Calculated properties

bare Ir(111), surface Ir atom (bonded to 9 Ir, and to C and Mo of the adsorbate; 0.2 Å above the adsorbate-free surface's top heavy atom; one of 2 alike) beside intact adsorbed Mo(CO)6, coverage 0.98 per nm²
functional: RPBE ΔSCF on r2SCAN+rVV10 geometries
remark: its lab check passed, but had no case like this; at best metastable, as a reacted form is lower
Ir 4f7/2 binding energy (referenced to the Fermi level, calibrated to one measured line): 60.79 eV
iridium 4f7/2 core-electron binding energy shift (ΔCEBE) from the same level in the substrate: -0.02 eV